Relaxed structures from a DFT study of HCl adsorbed on Al/Rh-terminated RhAl(110) precovered with 7.9 P per nm²

They can include metastable forms and reference structures, such as a clean host or a free molecule. Learned potentials proposed many of the starting structures, and made any amorphous part.

A slab (Al32ClHP8Rh32), relaxed in rev-vdW-DF2 with the first 32 atoms held:
74
Lattice="10.3569 0 0 -3.4523 9.7646 0 0 0 22.5" pbc="T T F"
Rh 0.863 1.221 6
Al 3.452 1.221 6
Rh 6.042 1.221 6
Al 8.631 1.221 6
Al 0 3.662 6
Rh 2.589 3.662 6
Al 5.178 3.662 6
Rh 7.768 3.662 6
Rh -0.863 6.103 6
Al 1.726 6.103 6
Rh 4.315 6.103 6
Al 6.905 6.103 6
Al -1.726 8.544 6
Rh 0.863 8.544 6
Al 3.452 8.544 6
Rh 6.042 8.544 6
Al 0 0 8.114
Rh 2.589 0 8.114
Al 5.178 0 8.114
Rh 7.768 0 8.114
Rh -0.863 2.441 8.114
Al 1.726 2.441 8.114
Rh 4.315 2.441 8.114
Al 6.905 2.441 8.114
Al -1.726 4.882 8.114
Rh 0.863 4.882 8.114
Al 3.452 4.882 8.114
Rh 6.042 4.882 8.114
Rh -2.589 7.324 8.114
Al 0 7.324 8.114
Rh 2.589 7.324 8.114
Al 5.179 7.324 8.114
Rh 0.864 1.218 10.184
Rh 6.038 1.223 10.227
Al 8.62 1.225 10.238
Rh 2.592 3.66 10.179
Al 5.19 3.658 10.239
Rh 7.771 3.665 10.231
Rh -0.863 6.098 10.227
Al 1.719 6.113 10.234
Rh 4.319 6.11 10.179
Al 6.92 6.09 10.248
Al -1.719 8.535 10.235
Rh 0.864 8.546 10.225
Rh 6.038 8.544 10.182
Al 3.438 8.554 10.25
Al 3.458 1.215 10.255
Al -0.01 3.665 10.25
Al 3.446 4.876 12.23
Al 0.009 0.013 12.267
Rh 7.77 0.052 12.343
Al 1.728 2.438 12.311
Rh 4.327 2.428 12.338
Rh 9.474 2.446 12.322
Rh 6.031 4.832 12.343
Rh 0.85 4.887 12.312
Rh -2.552 7.345 12.326
Rh 2.541 7.295 12.348
Al 5.178 7.328 12.256
Rh -0.848 9.736 12.329
Al 5.175 0 12.446
Al 6.906 2.446 12.443
Al -0.005 7.311 12.437
Al -1.723 4.883 12.56
P 4.838 4.862 14.377
P 2.97 6.197 14.387
P 7.317 8.359 14.397
P 5.449 9.707 14.404
P 1.749 0.4 14.528
P -0.166 1.78 14.519
P 1.656 4.378 14.515
P 3.58 3.004 14.555
H -0.347 4.625 15.499
Cl -1.615 5.035 15.622

A slab (Al32ClHP8Rh32), relaxed in rev-vdW-DF2 with the first 32 atoms held:
74
Lattice="10.3569 0 0 -3.4523 9.7646 0 0 0 22.5" pbc="T T F"
Rh 0.863 1.221 6
Al 3.452 1.221 6
Rh 6.042 1.221 6
Al 8.631 1.221 6
Al 0 3.662 6
Rh 2.589 3.662 6
Al 5.178 3.662 6
Rh 7.768 3.662 6
Rh -0.863 6.103 6
Al 1.726 6.103 6
Rh 4.315 6.103 6
Al 6.905 6.103 6
Al -1.726 8.544 6
Rh 0.863 8.544 6
Al 3.452 8.544 6
Rh 6.042 8.544 6
Al 0 0 8.114
Rh 2.589 0 8.114
Al 5.178 0 8.114
Rh 7.768 0 8.114
Rh -0.863 2.441 8.114
Al 1.726 2.441 8.114
Rh 4.315 2.441 8.114
Al 6.905 2.441 8.114
Al -1.726 4.882 8.114
Rh 0.863 4.882 8.114
Al 3.452 4.882 8.114
Rh 6.042 4.882 8.114
Rh -2.589 7.324 8.114
Al 0 7.324 8.114
Rh 2.589 7.324 8.114
Al 5.179 7.324 8.114
Rh 0.86 1.222 10.178
Al 3.462 1.218 10.249
Rh 6.038 1.218 10.231
Al 8.619 1.225 10.239
Rh 2.588 3.665 10.184
Al 5.189 3.657 10.238
Rh 7.771 3.659 10.227
Rh -0.864 6.101 10.225
Al 1.719 6.112 10.234
Rh 4.319 6.103 10.182
Al 6.918 6.093 10.25
Al -1.718 8.534 10.233
Rh 0.864 8.549 10.227
Rh 6.037 8.537 10.179
Al 3.438 8.557 10.249
Al -0.006 3.668 10.254
Al 0.007 0.008 12.226
Rh 7.781 0.052 12.343
Al 1.724 2.444 12.31
Rh 4.335 2.437 12.321
Rh 9.484 2.457 12.337
Rh 6.038 4.831 12.343
Rh 0.848 4.912 12.328
Al 3.443 4.87 12.269
Rh 2.552 7.303 12.326
Al 5.179 7.319 12.257
Rh -2.54 7.353 12.348
Rh -0.848 9.761 12.312
Al 6.904 2.437 12.443
Al -1.723 4.884 12.446
Al 0.005 7.337 12.437
Al 5.177 0.001 12.553
P 8.98 0.032 14.374
P 4.912 4.944 14.406
P 3.045 6.295 14.4
P -2.963 8.461 14.383
P 1.807 0.514 14.516
P 3.618 3.108 14.517
P 1.706 4.49 14.524
P -0.116 1.89 14.554
H 3.823 0.271 15.505
Cl 1.638 9.628 15.627
